First-principles data

formula & space group & case & method & remark & result \\
\hline
La-substituted wurtzite AlN (8.33% cation-site substitution) & - & (0001)-oriented film at +2% biaxial strain, single Al$_{44}$La$_{4}$N$_{48}$ special quasirandom structure, monodomain & LDA & not checked against measurements & second-order elastic constant C11 301 GPa; second-order elastic constant C12 115 GPa; second-order elastic constant C13 110 GPa; second-order elastic constant C33 278 GPa; second-order elastic constant C44 100 GPa \\
Co & Fm$\bar{3}$m, #225 & freestanding (100) thin film (t = 0.52 nm), 3 atomic layers thick, [011] transport direction, T = 300 K & r2SCAN on rescaled PBEsol geometries & not checked against measurements & width-normalised ballistic conductance for a chemical potential shift of -0.2 eV 8.57 G₀/nm; width-normalised ballistic conductance for a chemical potential shift of -0.1 eV 7.94 G₀/nm; width-normalised ballistic conductance for a chemical potential shift of +0.1 eV 8.09 G₀/nm; width-normalised ballistic conductance for a chemical potential shift of +0.2 eV 8.25 G₀/nm \\
zinc-blende BP & F-43m & O on P's site, charge +1 & r2SCAN & - & distance of the oxygen atom from its nominal lattice position 0.35 Å \\
fcc Rh & - & Ga at a substitutional site & PBEsol & this method missed its lab check & relaxation volume ΔV$_{rel}$ 0.3 Å3; formation energy sensitivity to equibiaxial tensile strain in the (111) plane, ∂E$_{form}$/∂ε -9 meV/%; strain coefficient of the formation energy for uniaxial stress along [100], tension positive -2 meV/% \\
octafluorocyclobutane adsorbed on hydroxylated monoclinic HfO2(-111), with 2.3 terminal OH, 2.3 bridging OH and 2.3 H2O per nm² & - & molecularly adsorbed at 0.76 per nm² & r2SCAN+rVV10 & not checked against measurements & adsorbate binding energy E$_{b}$ (more negative = stronger binding) -0.56 eV \\
Si dangling bond (backed by three N) near the interface of SiO2 on Si3N4 (model 2) & - & 2.4 Å into the amorphous Si3N4 from interface 2, Fermi level at the VBM of amorphous Si3N4, against H2 molecules & r2SCAN & one site in one model; not checked against measurements & formation energy of the charge state +1 defect from the hydrogen-passivated site 1.34 eV; formation energy of the charge state 0 defect from the hydrogen-passivated site 1.75 eV; formation energy of the charge state -1 defect from the hydrogen-passivated site 3.72 eV \\
gas-phase reaction BiH2(OtBu) → BiH2(OH) + Me2C=CH2 & - & - & PBE0-D3(BJ) & not checked against measurements & heat of reaction at 298 K (ΔH, negative if exothermic) 65.6 kJ mol⁻¹; reaction entropy at 298 K and 1 bar 174 J/(mol K) \\
Si-C bond breaking by OH⁻ in the water-solvated Si(OSiH$_{3}$)$_{2}$(OH)-CH$_{3}$ cluster model of a low-permittivity organosilicate & - & with 3 extra explicit water molecules and 1 M etchant, via an associative route & LC-ωPBE-D3(BJ)/SMD//B3LYP-D4 & this method missed its lab check; the change with temperature is unreliable & log10 of the per-bond transition state theory rate in s⁻¹ at 80 °C in 1 M etchant -10.3 \\
interstitial H in amorphous InGaZnO4 (cooled at 3 K/ps) & - & charge -1, with H bonded to Zn at 1.58 Å, In at 2.08 Å, and 2.45 Å from the nearest O & r2SCAN & a learned potential made the glass; this method's wavenumbers just missed their lab check & highest hydrogen mode frequency, harmonic 1687 cm-1; net atomic charge of H from Bader analysis -0.41 e \\
anatase-phase TiO$_{2}$ with 2 Mg substituted for Ti and 2 O atoms removed in a cell of 8 formula units & - & lowest-energy configuration found, relaxed to zero stress, space group P21, parent anatase axes with a ≤ b, single domain at 0 K and constant strain & PBEsol & the same calculation in r2SCAN+rVV10 missed its lab check; the anatase cell is probably only metastable; the anatase cell is partly reconstructed & c-axis relative permittivity between −1 and +1 MV/cm 23.3; induced dipole moment per unit volume at 1 MV/cm along +c or −c, whichever is dielectrically stiffer 1.97 μC/cm²; charged energy density at 1 MV/cm along c, in the less polarisable sense 0.98 J/cm³; field-induced polarisation along c at 1 MV/cm, softer sense 1.98 μC/cm²; capacitive energy density at a c-axis field of 1 MV/cm (dielectrically softer polarity) 0.98 J/cm³ \\
gas-phase dissociation SiF2(OMe) → SiF2 + OCH3 & - & - & PBE0-D3(BJ)//ωB97X-D3(BJ) & not checked against measurements & BDE at 0 K 2.83 eV \\
Mo & Im$\bar{3}$m, #229 & Ge solute atom at an Mo lattice site, coherent TB on (112), & r2SCAN & not checked against measurements & segregation energy at the site closest to the fault plane (negative = bound) -0.077 eV; segregation energy at the lowest-energy site near the fault (negative = bound) -0.249 eV \\
gas-phase elimination of an atomic hydrogen anion from HCNH⁻ to leave HCN & - & parent molecule: iminomethyl radical & ωB97M-V//ωB97X-D3(BJ) & not checked against measurements & ΔE of dissociation at 0 K 0.45 eV \\
zinc blende ZnSe & - & Mg at the Zn position & r2SCAN with HSE06 band edges & - & only stable charge state 0.00 e \\
Ga-Zn-O in the amorphous phase (Ga:Zn at. ratio 1:2) & - & O atom (bonded to 2 Ga and 2 Zn; 3.89 Å from the defect) at interstitial H (charge +1; as a hydroxyl; nearest metals Ga at 2.4 Å, Zn at 2.4 Å, Zn at 2.4 Å, Zn at 2.7 Å and Zn at 2.9 Å) & LAK on r2SCAN geometries & such values missed their lab check; a learned potential made the glass; includes a lasting rearrangement of the glass & C_Q(¹⁷O) -0.53 MHz \\
gaseous AlMe2(CH2tBu) & - & name: dimethyl(neopentyl)aluminium & ωB97M-V//ωB97X-D3(BJ) & the ion is at best metastable & weight of Al-centered 3p orbitals in the relaxed anion's excess-electron orbital 50 %; weight of Al-centered 3s orbitals in the relaxed anion's excess-electron orbital 14 %; weight of H-centered 1s orbitals in the relaxed anion's excess-electron orbital 9 %; weight of C-centered 2p orbitals in the relaxed anion's excess-electron orbital 6 %; weight of C-centered 2s orbitals in the relaxed anion's excess-electron orbital 4 %; proportion of the added electron's orbital lying outside the occupied shells of the free atoms at the optimized anion geometry 16 % \\
a shorted capacitor of wurtzite GaN (0001) between N-ended MoN(0001) electrodes & - & 8 cation planes thick, NiAs-type MoN strained to fit the film, abrupt single-domain model & self-consistent HSE06 on r2SCAN+rVV10 geometries & the same calculation in HSE06 missed its lab check; an electrode reconstructed; carriers spilled into the film in r2SCAN+rVV10, so barriers and fields reflect a pinned band edge, not the interface; in GaN, electron barriers came out too high and hole barriers too low; a hybrid is unreliable in the metal & electron Schottky barrier height with polarization pointing away from the interface -0.43 eV; n-type Schottky barrier with polarisation pointing towards the interface 2.19 eV; hole barrier Φ$_{h}$ at the interface with negative bound polarization charge 3.63 eV; hole Schottky barrier height with polarization pointing toward the interface 1.01 eV \\
4H-SiC & - & C–O defect pair (C$_{i}$–O$_{i}$), lowest formation energy configuration for each q & HSE06 & not checked against measurements & formation energy change ΔE$_{form}$ at the VBM for defect charge +2 and a -1.5% hydrostatic change in cell volume 394 meV; formation energy change ΔE$_{form}$ at the VBM for defect charge +2 and a +1.5% hydrostatic change in cell volume -380 meV; strain-induced shift in formation energy under -2% in-plane biaxial strain on (001), q = +2, E$_{F}$ = E$_{VBM}$ 676 meV; strain-induced shift in formation energy under +2% in-plane biaxial strain on (001), q = +2, E$_{F}$ = E$_{VBM}$ -313 meV; strain-induced shift in formation energy for the lowest-energy defect orientation, uniaxial stress along [100], -1% strain, q = +2, E$_{F}$ = E$_{VBM}$ 153 meV; strain-induced shift in formation energy for the lowest-energy defect orientation, uniaxial stress along [100], +1% strain, q = +2, E$_{F}$ = E$_{VBM}$ -71 meV \\
gaseous Si(O)MeF & - & name: fluoro(methyl)oxosilicon & binary-encounter-Bethe (BEB) theory on Hartree-Fock orbitals with an ωB97M-V threshold & not checked against measurements & maximum total electron-impact ionization cross section 7.76 Å²; E(σ$_{max}$) for electron-impact ionization 88 eV \\
low-cristobalite SiO$_{2}$(101) with 4.9 single silanol groups per square nanometre & - & reaction O-GaMe2* + NH3 → O-GaMe(NH2)* + CH4 (co-reactant's ligand exchange; following O-H* + GaMe3 → O-GaMe2* + CH4; the grafted Ga is bonded to one O and one OH of the surface), 1.63 nm² surface cell & r2SCAN+rVV10 & - & d(Ga–N) at the TS (bond formed) 1.97 Å; d(H–O) at the TS (bond formed) 1.62 Å; d(H–C) at the TS (bond formed) 1.26 Å; R(N-H) in the transition-state geometry, bond broken 1.06 Å; R(O-H) in the transition-state geometry, bond broken 1.43 Å; R(Ga-C) in the transition-state geometry, bond broken 2.20 Å \\
the reaction CH3NH2* → CH2NH2* + H* on Si-terminated NbSi2(10-12) & - & - & harmonic transition-state theory on rev-vdW-DF2 & this method missed its lab check on barriers; the surface itself rearranges & log10 of the rate constant of the forward reaction in s⁻¹ at 200 °C 0.2; log10 of the rate constant of the forward reaction in s⁻¹ at 300 °C 2.3; log10 of the rate constant of the forward reaction in s⁻¹ at 400 °C 3.8 \\
Ir & Fm$\bar{3}$m, #225 & kink in a close-packed, triangular-microfaceted step of type B bounding the (111) terrace, modeled as a stepped and kinked (13 15 7) surface, not reconstructed, inter-kink distance = 9.5 Å, terrace width = 7.8 Å & PBEsol & the same calculation in r2SCAN+rVV10 missed its lab check; not converged with the slab's thickness or the k-mesh & kink energy 362 meV; estimated mean kink–kink distance for noninteracting thermal kinks at T = 25 °C 180000 nm; estimated mean kink–kink distance for noninteracting thermal kinks at T = 200 °C 970 nm; estimated mean kink–kink distance for noninteracting thermal kinks at T = 400 °C 70 nm \\
TiIrSi & Pnma, #62 & r²SCAN meta-GGA geometry, axes labelled c, a, b from longest to shortest & PBEsol & - & Sharvin conductance per unit area through the (001) plane 0.462 ×10¹⁵ S/m²; Sharvin conductance per unit area through the (100) plane 0.381 ×10¹⁵ S/m²; Sharvin conductance per unit area through the (010) plane 0.440 ×10¹⁵ S/m²; Sharvin conductance per unit area through the (110) plane 0.403 ×10¹⁵ S/m²; Sharvin conductance per unit area through the (101) plane 0.439 ×10¹⁵ S/m²; Sharvin conductance per unit area through the (011) plane 0.449 ×10¹⁵ S/m² \\
hydroxylated m-ZrO$_{2}$($\bar{1}$11) (4.5 bridging OH nm⁻²) & - & reaction O-Zr(NMe2)3* + O3 → O-Zr(NMe2)2(NMeCH2-OOOH)* (oxidant's insertion; following O-H* + Zr(NMe2)4 → O-Zr(NMe2)3* + HNMe2; the grafted Zr is bonded to two O of the surface), 1.33 nm² surface cell & ωB97M-V//r2SCAN+rVV10 & not checked against measurements; a higher saddle may lie on the way; a lower path may exist; one determinant describes ozone poorly & ΔE$_{TS}$ with reactants at infinite separation as reference 0.12 eV; reverse barrier height E$_{b}$,rev 2.59 eV \\